| Formula | Space group | Case | Method | Remark | Result |
|---|---|---|---|---|---|
| diamond cubic Si | - | pair made of tin at a substitutional site and selenium at a substitutional site, charge-state-specific ground-state geometry | HSE06 | - | (+2/+1) charge transition level above the VBM at -1.5% hydrostatic volume change 0.581 eV; (+2/+1) charge transition level above the VBM at +1.5% hydrostatic volume change 0.592 eV; thermodynamic transition level +2/+1 above the valence band edge for -2% biaxial strain on (001), in the most stable defect orientation 0.459 eV; thermodynamic transition level +2/+1 above the valence band edge for +2% biaxial strain on (001), in the most stable defect orientation 0.405 eV; defect level E(+2/+1) − E_v in the most stable orientation, uniaxially stressed along [110] to -1% strain 0.500 eV; defect level E(+2/+1) − E_v in the most stable orientation, uniaxially stressed along [110] to +1% strain 0.534 eV |
| rhombohedral perovskite AlLaO3 | - | lanthanum vacancy, spin magnetic moments of 2 and 1 μB in charge states -1 and -2, respectively | HISS | from an extrapolated curve; such values missed their lab check | structural relaxation energy of the q = -1 state from the atomic positions of the q = -2 state 1.36 eV; Huang–Rhys factor S for relaxation in charge state -1 from the geometry of charge state -2 47 |
| interstitial F at the coincidence interface of B20 CoSi(001) with TiN(001) | - | one impurity atom per 0.77 nm², near-coincidence match of 4:9 surface cells, in-plane rotation 0°, misfit accommodated by straining TiN -2.4% and -2.4% | RPBE | the same calculation in r2SCAN missed its lab check; an idealized interface, with no sites tried inside the TiN; the interface was relaxed in a higher electronic state; the host has moments that may be an artifact | Rice-Wang ΔW_sep per solute, solute retained on the cleaved TiN surface (< 0 embrittling) -2.56 eV |
| ordered AlSb0.75As0.25 | #215 | lithium interstitial, ordered structure, atoms exchanged with the bulk elements | r2SCAN+rVV10 with HSE06 band edges | a lower state may be missing; not checked against measurements | formation energy with the Fermi level at midgap -0.69 eV; thermodynamically stable charge state at E_F = E_VBM + E_g/2 1 e |
| adsorbate-free Rh(111) | - | Si atom (in a molecule with no bond to the surface; bonded to 3 H and N) of intact adsorbed SiH3(NiPr2), at a coverage of 1.01/nm² | r2SCAN ΔSCF on r2SCAN+rVV10 geometries | its lab check passed, but had no case like this; at best metastable, as a reacted form is lower; the hole is probably overscreened in this small cell; a charge-transfer final state, so the main line may lie higher | Si 2p3/2 core-level binding energy relative to E_F (calibrated against one experimental peak) 101.07 eV |
| adsorbate-free Cu(111) | - | C atom (in C8H24N4Ta; bonded to 3 H and N; one of 8 alike) of the adsorbed product of the step Ta(NMe2)5 → Ta(NMe2)4* + NMe2*, at a coverage of 1.14/nm² | r2SCAN ΔSCF on r2SCAN+rVV10 geometries | not checked against measurements; the product may have lower forms | initial-state part of the C 1s shift (relative to C bonded to 3 H and N in gaseous Ta(NMe2)5, after adding the adsorbate-free surface's work function) 2.36 eV |
| theta-Al2O3 | C2/m | interstitial Ta, in the lowest form on its migration path | DD-r2SCAN | a rival form or path lies close; not checked against measurements | V_rel (q = +2, E_F = VBM) 22.8 Å^3; relaxation volume in charge state +2 with the Fermi level at the conduction band minimum 37.3 Å^3 |
| amorphous Ga-Zn oxide (Ga:Zn = 1:2) | - | Zn atom (bonded to 4 O; 3.88 Å from the defect) at an O vacancy with one H 4.0 Å away (charge -1; as H on metal; the missing O was bonded to 1 Ga and 2 Zn; the metals nearest to the vacant site are Zn at 1.4 Å, Zn at 1.7 Å, Ga at 2.1 Å, Ga at 3.1 Å and Zn at 3.2 Å) | LAK on r2SCAN geometries | such values missed their lab check; a learned potential made the glass; metals trap two of the electrons, and in HSE06 such forms are almost never as stable as charge +1 | ⁶⁷Zn NMR quadrupolar coupling parameter C_Q -18.3 MHz |
| C_O defect near the interface between amorphous SiO2 and the amorphous InGaZnO4 beneath it | - | distance from interface 2 into the amorphous InGaZnO4: 2.5 Å | r2SCAN | one site in one model; the glass itself may hold the carrier; includes a wider rearrangement of the stack; an unsure charge correction; the same calculation in HSE06 missed its lab check | E_t − E_v (+6/+4), a-InGaZnO4 0.93 eV |
| a-HfO2 with 6.7 surface OH sites per nm² | - | band of the bend of OH bonded to two Hf (mixed with the Hf-O stretch of OH bonded to two Hf; the 5th highest in wavenumber of 5 such; 5 modes per cell) at the reacting site after the step O-H* + O-HfCl3* → (O)2HfCl2* + HCl (earlier: HfCl4 binds at O-H and loses Cl as HCl), in-plane cell area of 1.2 nm² | r2SCAN+rVV10 | not checked against measurements; one small patch, and a learned potential made the glass; the product may have lower forms | IR intensity per cell with the field normal to the surface 91 km/mol |
| amorphous In-Ga-Zn oxide (In:Ga:Zn = 3:1:2) | - | O atom (bonded to 1 In, 1 Ga and 1 Zn; 2.78 Å from the defect) at an O vacancy holding two H (charge 0; as two H on metals; the missing O was bonded to 4 In; nearest metals In at 2.1 Å, In at 2.2 Å, In at 2.5 Å, In at 2.5 Å and Ga at 3.6 Å) | HSE06 on r2SCAN geometries | such values missed their lab check; a learned potential made the glass | nuclear quadrupole coupling constant C_Q of ¹⁷O 5.04 MHz |
| amorphous Ga-Zn mixed oxide with a molar Ga-to-Zn ratio of 5:1 | - | Ga atom (bonded to 5 O; 3.52 Å from the defect) at an O vacancy with one H 2.9 Å away (charge -1; as H on metal; the missing O was bonded to 3 Ga; the metals nearest to the vacant site are Ga at 1.6 Å, Ga at 1.6 Å, Ga at 2.1 Å, Ga at 3.4 Å and Ga at 3.4 Å) | HSE06 on r2SCAN geometries | such values missed their lab check; a learned potential made the glass; metals trap two of the electrons | ⁷¹Ga C_Q -8.7 MHz |
| indium gallium zinc oxide InGaZnO4 | - | PKA on the O sublattice, layered, Ga/Zn ordering, b < a < c, PKA with 2 Ga and 2 Zn nearest neighbours, 182 atoms at 0 K, fired in the [0.54 1 0.46] direction, 52° from the closest bond, track passing 1.1 Å from the In atom 4.6 Å ahead | r2SCAN molecular dynamics | may be off, as a trajectory didn't conserve energy well | greatest distance of the primary recoil atom from its original site for an initial kinetic energy of 14.3 eV 4.23 Å |
| Ni-Al compound Ni5Al3 | #65 | pair made of a nickel vacancy and an oxygen interstitial, V_Ni on the 2a site, axes chosen with a < b | RPBE | not checked against measurements; a lower pair with a displaced host atom isn't counted | ΔE_f relative to the most stable O site (Ni-rich limit set by E_f = 0 for a native defect) 0.74 eV; ΔE_f relative to the most stable O site (Al-rich limit set by E_f = 0 for a native defect) 0.74 eV; relative formation energy of O (most stable site = 0) at chemical potentials midway between the two limits 0.74 eV |
| wurtzite GaN | #186 | pair made of gallium-site manganese and gallium-site calcium, spin magnetic moments of 2 and 3 μB in charge states +1 and 0, respectively | HISS | such values missed their lab check | classical (Franck-Condon) emission energy for radiative electron capture at charge +1 2.40 eV; vertical defect-to-conduction-band transition energy, initial charge 0 3.87 eV; E_em^vert (h⁺ capture, initial q = 0) 0.19 eV; vertical photoionisation energy for hole release from charge state +1 1.66 eV |
| HfO2:Y,W (12.5 and 6.25 cat%, respectively) in the monoclinic P21/c phase | - | stress-free, Hf26Y4W2O64 SQS supercell, one configuration | r2SCAN+rVV10 | not checked against measurements | calculated electronic band gap (counting any defect levels) 2.74 eV |